Simulation summary

Crystal	System	Method	Remark	Work of separation (at the weakest cut) [J/m²]
L10 TiAl(101) / 7.2 Cl atoms per nm² / L10 TiAl(101) junction	bottom-to-top order, close-packed directions parallel, both leads aligned	DFT (PBEsol)	the same calculation in r2SCAN missed its lab check; an idealized interface; the parted faces rebuild; a lower structure may exist	1.11